Computed values

Task: estimate the r2SCAN result for 4H-SiC (P63mc) with N on 2.08% of the Si sites (1.0×10²¹ cm⁻³) (periodic array of neutral dopants, site beside 4 C (hexagonal), at the undoped r2SCAN lattice, site symmetry 3m, no spin-orbit coupling) (remark: not checked against measurements; another form is close in energy, and other methods may prefer it).
Answer: calculated mean energy of the minority-spin N p level in the gap (above the valence band edge) 2.23 eV, calculated bottom of the minority-spin N p level in the gap (above the valence band edge) 2.19 eV, calculated top of the minority-spin N p level in the gap (above the valence band edge) 2.28 eV, filling of the minority-spin N p level in the gap 0.0 % and share on N of the minority-spin N p level in the gap 28 %